According to r2SCAN+rVV10//rev-vdW-DF2, the reaction Ru(EtCp)(dmpd)* → Ru(cyclo[C(CHCH3)CHCHCHCH])(dmpd)* + H* on Ru(0001) precovered with 7.5 NH per nm² (1.59 nm² cell, dmpd: 2,4-dimethylpentadienyl) (remark: the same calculation in rev-vdW-DF2 missed its lab check on clean surfaces' barriers; it binds differently on the clean surface) has a transition-state destabilisation relative to the clean surface, both energies referenced to the gas (positive = less stable) of 1.27 eV.
At the r2SCAN+rVV10//rev-vdW-DF2 level, the reaction Mo(PhEt)* → Mo* + PhEt* on Mo(110) precovered with 8.0 O per nm² (1.12 nm² cell, PhEt: ethylbenzene) (remark: the same calculation in rev-vdW-DF2 missed its lab check on clean surfaces' barriers; the clean surface was searched harder than the layer; only an estimate, as no saddle converged; it binds differently on the clean surface) shows a transition-state destabilisation relative to the clean surface, both energies referenced to the gas (positive = less stable) of 2.74 eV.
At the RPBE//rev-vdW-DF2 level, C2H2(ads) → 2 CH(ads) on Rh(111) with 4.0 preadsorbed N atoms per nm² (in-plane cell area 1.01 nm²) (remark: the saddle has no imaginary mode on a rigid slab; DFT didn't follow the whole path; the clean surface's value is doubtful) shows a transition-state destabilisation relative to the clean surface, both energies referenced to the gas (positive = less stable) of 0.22 eV.